Computed values

With r²SCAN on r²SCAN+rVV10 geometries, we obtain for an F atom (bonded to Mg of the surface; one of 2 alike) of reacted NF3 (split into FN (on Mg and O) and 2 × F (on Mg)) on bare MgO(100) (coverage 0.71 per nm²) (remark: other products may be lower; less sure, as electrons probably drifted into a level that the hole pulls down) a Q_Bader of F (final state, incl. core-hole charge) of 0.00 e and an adsorbate Bader electron gain in the core-hole state (overstates charge transfer) of 0.24.
With transition-state theory on r²SCAN+rVV10, we obtain for the ligand transfer F* + B(CH3)3 → CH3* + BF(CH3)2, which hands CH3 to the added Zr atom (originally bonded to 6 F) on β-ZrF₄(100) with one ZrF₄ adunit (in-plane supercell area: 1.54 nm2) (remark: this method missed its lab check on barriers; a lower path may exist; the products lie above the transition state) a log10 of the rate per empty site in s⁻¹ for gas-phase reactant at 1 Torr crossing the barrier at 150 °C of -4.1, a log10 of the rate per empty site in s⁻¹ for gas-phase reactant at 1 Torr crossing the barrier at 250 °C of -3.5, a log10 of the rate per empty site in s⁻¹ for gas-phase reactant at 1 Torr crossing the barrier at 350 °C of -3.1, a log10 of the unimolecular rate constant in s⁻¹ at 150 °C, adsorbed state to transition state of 4.4, a log10 of the unimolecular rate constant in s⁻¹ at 250 °C, adsorbed state to transition state of 5.7 and a log10 of the unimolecular rate constant in s⁻¹ at 350 °C, adsorbed state to transition state of 6.5.
With DFT-PBEsol, we obtain for Al diffusion along the Rh(111)/Si-terminated 3C-SiC(111) coincidence interface (4:3 lattice match, 30° rotation, strains of 0.7% and 0.7% in SiC) (remark: the same calculation in r2SCAN missed its lab check; an idealized interface) an energy of substitutional Al relative to the lowest-energy Al configuration there of 0.00 eV and an energy of the Al–vacancy complex on Rh sites above the most stable Al configuration there of 1.57 eV.
With DFT (r2SCAN), we obtain for the Si_Ge defect in quartz-type germanium(IV) oxide (charge 0, C2 symmetry, local vibrational mode: the 6th highest of 10, in a phonon gap) (remark: its lab check passed, but had no case like this) a vibrational frequency in the harmonic approximation of 661 cm-1 and a harmonic vibrational frequency with silicon-30 substituted for the defect's silicon-28 atom of 654 cm-1.
With rev-vdW-DF2, we obtain for atomic H adsorbed on δ-Ni₂Si(100) (indexed with b < a < c, Ni termination) pre-dosed to 2.9 PF₃ per nm² (periodic surface cell of 1.05 square nanometres) a d(H_ads–Ni_surf), shortest of 1.64 Å.
With DFT (r2SCAN), we obtain for a recoiling N atom in BN (space group F-43m) (bonded to 4 B, 184-atom cell at 0 K, kicked along [1 0.08 0.09], 55° from pointing at a bonded neighbour, on a line that passes 0.5 Å from the N atom 3.6 Å ahead, one trajectory after a recoil of 29.7 eV) (remark: not checked against measurements) an excess potential energy ΔE_pot over the pristine lattice at the trajectory's highest-energy snapshot of 25.94 eV.
With ωB97M-V/SMD//B3LYP-D4, we obtain for the transition state in the aqueous cleavage of the Ge-H bond of GeH2(SiH3)-H (a cluster model of SiGe) by water (helped by NH3) (3 further explicit waters, etchant at 1 mol/L, direct path with no adduct; at this point: Ge-O forms, Ge-H breaks and 2 H transfers) a Wiberg bond index (WBI) for the Ge-H bond to the departing group of 0.21, an intrinsic atomic orbital (IAO) charge on the Ge center of 0.56 e, a charge of the departing H atom in the intrinsic atomic orbital basis of -0.34 e and a Wiberg bond index of the forming Ge–O bond of 0.58.
With PBE0-D3(BJ) on r²SCAN+rVV10 geometries, we obtain for the reaction Si-F + H2S → Si-SH + HF of one molecule with one Si-F bond in fluorosilicate glass (SiOF) with 7% F (modelled as Si36F8O68) (at one 1.58 Å bond picked for a low transition state and for a low product, with the attacked Si bonded to 1 F and 3 O, and the leaving F to 1 Si) (remark: barely checked against measurements; the glass is a bond-switching model; probably about 0.2 eV too low, to judge by coupled cluster on molecules) a transition-state energy relative to the gas-phase molecule and pristine glass of 1.52 eV and an activation energy relative to the molecule's lowest-energy state next to the bond of 1.94 eV.
Calculations on the fifth transition state in the aqueous cleavage of the Si-N bond of SiF3-N(SiH3)2 (a cluster model of silicon nitride) by water (2 further explicit waters, in pure water, associative path; at this point: Si-N breaks) with ωB97M-V/SMD//B3LYP-D4 yield a Wiberg bond index (WBI) for the Si-N bond to the departing group of 0.25, an intrinsic atomic orbital (IAO) charge on the Si center of 2.03 e and a charge of the departing N atom in the intrinsic atomic orbital basis of -1.13 e.
Calculations on the reaction Si-O + HBr → Si-Br + H-O of one molecule with one Si-O bond in amorphous SiO2 with one OH group to six Si (modelled as Si36O75H6) (at one 1.61 Å bond picked as typical, with the attacked Si bonded to 4 O, and the leaving O to 2 Si at an angle of 156° to the bond) with r²SCAN+rVV10 (remark: this method missed its lab check on reaction energies; the glass is a bond-switching model) yield a ΔG_rxn (25 °C, each gas at 1 bar) of 1.60 eV, a ΔG_rxn (400 °C, each gas at 1 bar) of 2.15 eV and a ΔG_rxn (900 °C, each gas at 1 bar) of 2.85 eV.
With hybrid DFT (HSE06), we obtain for interstitial-type O defect near the boundary of non-crystalline Al₂O₃ on non-crystalline InGaZnO₄ (6.0 Å into amorphous InGaZnO₄ from interface 2, bonded to 2 O at charge +2 and to 1 Ga + 3 In + 1 Zn at charge -2) (remark: one site in one model; the glass itself may hold the carrier; includes a wider rearrangement of the stack; the defect moves or rebonds away from this site; not converged with the cell's size; this method missed its lab check; includes rebonding) a mass-weighted distortion ΔQ (0/-2) of 26.5 amu^½ Å.
Calculations on an O atom (in OH; bonded to H, and to Si of the surface; donating an H bond to O; one of 2 alike) of reacted H2O2 (split into 2 × OH (on Si)) on H–Si(110) (one Si–H bond per top-layer atom) (coverage = 0.80/nm2) with HSE06 ΔSCF on r²SCAN+rVV10 geometries (remark: not checked against measurements; other products may be lower) yield an O 1s binding energy shift relative to the O atom bonded to H and O in gas-phase H₂O₂ of -4.56 eV.
With BEEF-vdW on rescaled rev-vdW-DF2 geometries, we obtain for inward hopping of O at the Cu (111) facet (5.9 O/nm² adlayer (3/cell), weakest-bound atom, subsurface ≤ 2.15 Å deep → 2.15–4.3 Å deep, most stable site of each range, rest on the surface) (remark: not checked against measurements; a host atom moved far off its site; the saddle leads to a state with another adatom moved) an E_a (overall, without ZPE) of 0.93 eV.
With RPBE//rev-vdW-DF2, we obtain for the reaction Rh(MeCp)(chd)* + O* → Rh(chd)* + cyclo[C(CH3)(O)CHCHCHCH]* on Rh(100) (chd: 1,3-cyclohexadiene) (remark: this method puts whole depositions too far uphill; an adsorbed state has a lower form, perhaps behind a barrier) a reaction energy at infinite separation of the adsorbed species of -1.35 eV.
With DD-r²SCAN, we obtain for F on O's site next to interstitial H in alpha-Al2O3 (space group R-3c) (net spin 1 μB at charge +3 and 0 μB at charge +2, in a metastable form at charge +3) (remark: the pair isn't bound at some charges; such values missed their lab check) an E_em^vert (e⁻ capture, initial q = +3) of 7.24 eV and a Franck-Condon photoionization energy for hole release from charge +3 of 2.91 eV.
With detailed balance with unit sticking on r²SCAN+rVV10//rev-vdW-DF2, we obtain for SiBr₃CH₃* on Si-terminated Mo₅Si₃(110) (remark: the same calculation in rev-vdW-DF2 missed its lab check on binding energies; an adsorbed state has a lower form, perhaps behind a barrier) a common logarithm of the desorption rate coefficient k_des in s⁻¹ at 200 °C of 12.0, a common logarithm of the desorption rate coefficient k_des in s⁻¹ at 300 °C of 12.7 and a common logarithm of the desorption rate coefficient k_des in s⁻¹ at 400 °C of 13.3.
Calculations on diffusion of O through the fcc Ir lattice with DFT-PBEsol (remark: the same calculation in r2SCAN missed its lab check) yield an Arrhenius activation energy for diffusion, including any point-defect formation term of 2.65 eV.
With PW6B95-D3(BJ)//ωB97X-D3(BJ), we obtain for the abstraction reaction SiH(CH₃)₃ + F → SiH(CH₂)(CH₃)₂ + HF in the gas phase a 298 K reaction enthalpy of -136.9 kJ mol⁻¹.
With harmonic transition-state theory on r²SCAN+rVV10//rev-vdW-DF2, we obtain for the reaction AlH2(MeCp)* → AlH(MeCp)* + H* on Al-terminated D023-ZrAl3(110) (remark: the same calculation in rev-vdW-DF2 missed its lab check on barriers) a log10 of the rate constant of the forward reaction in s⁻¹ at 200 °C of 9.0, a log10 of the rate constant of the forward reaction in s⁻¹ at 300 °C of 9.8, a log10 of the rate constant of the forward reaction in s⁻¹ at 400 °C of 10.4, a log10 of the reverse rate constant in s⁻¹ at 300 °C, per site at unit coverages of 11.3 and a log10 of the reactive sticking coefficient at 300 °C of 0.0.
Calculations on the surface reaction Si₂H₆(ads) → 2 SiH₃(ads) on Ru(0001) with 2.5 preadsorbed acetylacetonate ligands per nm² (1.59 nm² cell, acac: acetylacetonate) with harmonic transition-state theory on rev-vdW-DF2 (remark: this method missed its lab check on clean surfaces' barriers; an adsorbate has partly split; an adsorbed state may be short-lived; it may split as it lands) yield a log10 of the rate constant of the forward reaction in s⁻¹ at 200 °C of 6.8, a log10 of the rate constant of the forward reaction in s⁻¹ at 300 °C of 7.9 and a log10 of the rate constant of the forward reaction in s⁻¹ at 400 °C of 8.7.
Calculations on HfO₂ (polar orthorhombic, No. 29) doped with Mg and Ta on 3.12% and 6.25% of the cation sites respectively (σ = 0, one Hf₂₉Ta₂MgO₆₄ SQS supercell, coherent polarization reversal with polar/spacer layer exchange) with r²SCAN+rVV10 (remark: this method missed its lab check; real films switch at far lower fields) yield an intrinsic coercive field from max. dE/dP along the path, forward switching of 14.7 MV/cm and a backward intrinsic coercive field (maximum-slope estimate from the switching path) of 14.9 MV/cm.
With HSE06 ΔSCF on r²SCAN+rVV10 geometries, we obtain for a C atom (bonded to 2 H, C and Ga; C-C 1.53 Å, C-Ga 2.00 Å) of intact adsorbed GaEt3 on bare (1̄11) surface of monoclinic ZrO₂ (coverage = 0.75/nm2) (remark: not checked against measurements) a ΔBE(C 1s) relative to C bonded to 2 H, C and Ga in gaseous GaEt3 of -0.92 eV.
Calculations on Si on Ga's site with added H near the interface of Al2O3 on GaN(0001) (3.5 Å into the GaN from interface 1, the Ga face, (0001), of GaN against Al2O3) with HISS (remark: one site in one model; shallow levels aren't counted; the passivant doesn't stay bonded at the defect; its depth differs with its charge) yield an equilibrium charge state with E_F = E_VBM of GaN of 2 e and a q (E_F at GaN CBM) of 0.00 e.
With r²SCAN with a full core hole, we obtain for an O atom (of a hydroxyl; neighbours Zn at 1.98 Å (which has 4 O), Zn at 2.07 Å (5 O), Zn at 2.40 Å (5 O); H at 0.977 Å; 0.98 Å from the defect) at interstitial H (charge +1; as a hydroxyl; nearest metals Zn at 2.4 Å, Zn at 2.5 Å, Zn at 2.6 Å, Zn at 2.8 Å and Zn at 2.8 Å) in gallium zinc oxide (amorphous, 1 Ga per 5 Zn) (remark: such values missed their lab check; a learned potential made the glass) a change in oxygen K-edge X-ray absorption onset energy from that of the same atom without the defect of 1.54 eV and an O K-edge absorption centroid shift relative to the same atom without the defect of 0.72 eV.
Calculations on the S_C-Va_C complex in diamond (carbon) (total spin moment of 1 μB in the -1 charge state and 0 μB in the -2 charge state) with DD-r²SCAN yield a (2−/1−) thermodynamic transition level above the valence band edge of 4.75 eV and a (2−/1−) thermodynamic transition level below the conduction band edge of 0.83 eV.
Calculations on the surface reaction Si₂H₆* → SiH₃SiH₂* + H* on CoSi (100), Co/Si-terminated, carrying 1.9 Cp per nm² beforehand (periodic surface cell of 1.56 square nanometres) with harmonic transition-state theory on RPBE//rev-vdW-DF2 (remark: it may split as it lands) yield a log10 of the rate constant of the forward reaction in s⁻¹ at 200 °C of 10.9, a log10 of the rate constant of the forward reaction in s⁻¹ at 300 °C of 11.3 and a log10 of the rate constant of the forward reaction in s⁻¹ at 400 °C of 11.6.
Calculations on Nb-for-Ni substitution in amorphous Ni₆₀Nb₄₀ (mean value over the sites sampled) with RPBE on r²SCAN geometries (remark: not checked against measurements; a learned potential made the glass; only 2 sites gave a value) yield an E_sub with μ_Nb and μ_Ni set to the bulk elements of 1.03 eV.
With r²SCAN+rVV10, we obtain for the band of the antisymmetric C-H stretch of CH3 bonded to C (the highest in wavenumber of 3 such; one mode per cell) at the reacting site after the step ZnEt2 → ZnEt* + Et* on clean Mo(110) (slab model with a cell area of 1.1 nm²) (remark: not checked against measurements; the product may have lower forms) an IR band intensity per simulation cell (electric field along the surface normal) of 0.0 km/mol.
Calculations on the C_O defect in rutile tin(IV) oxide (M_tot = 0 μ_B at q = +4, M_tot = 1 μ_B at q = +3, metastable state at q = +3) with DFT (r2SCAN) (remark: it has rearranged away from the named sites; one charge is never the lowest (negative U); the same atoms are lower as another defect; this method missed its lab check) yield a (3+/4+) thermodynamic transition level above the valence band edge of 1.38 eV and a (3+/4+) thermodynamic transition level below the conduction band edge of 0.40 eV.
With harmonic transition-state theory on RPBE//rev-vdW-DF2, we obtain for the reaction Ni(tmeda)Cl2* → Ni(CH3N(CH2)CH2CH2N(CH3)CH3)Cl2* + H* on Ni/Si-terminated NiSi(111) precovered with 2.6 N(CH3)2 per nm² (1.54 nm² cell, tmeda: tetramethylethylenediamine) (remark: an adsorbed state may be short-lived; the barrier may be too low, as DFT didn't follow the whole path; may be too fast, as any rise to the separated fragments isn't counted; may be bound too weakly, as this method favours another spin; the reactant is unbound in this method, so this means little) a log10 of the rate constant of the forward reaction in s⁻¹ at 200 °C of -6.6, a log10 of the rate constant of the forward reaction in s⁻¹ at 300 °C of -3.1 and a log10 of the rate constant of the forward reaction in s⁻¹ at 400 °C of -0.6.
Calculations on the elementary step Ta(CH₃)₃Cl₂* → Ta(CH₃)₃Cl* + Cl* on the Si termination of TaSi₂(101̄2) at 17.7 nm⁻² Ta precoverage (periodic surface cell of 1.53 square nanometres) with RPBE//rev-vdW-DF2 (remark: the layer has a lower arrangement that the search missed; the barrier may be far too high, as the path may not begin at the reactant's lowest pose; the surface itself rearranges) yield a transition-state energy relative to the gas-phase reactant of -2.66 eV and a change in transition-state energy from the clean surface, with both energies relative to the gas of -3.76 eV.
With rev-vdW-DF2, we obtain for the decomposition of adsorbed TaF₅ to adsorbed TaF₄ and adsorbed F on aluminum-terminated Al₃Ta(110) with 17.2 preadsorbed aluminum atoms per square nanometer (periodic surface cell of 1.4 square nanometres) (remark: this method missed its lab check on clean surfaces' barriers) a forward activation barrier from the adsorbed reactant of 0.27 eV, a transition-state energy relative to the gas-phase reactant of -0.60 eV and a change in transition-state energy from the clean surface, with both energies relative to the gas of 1.50 eV.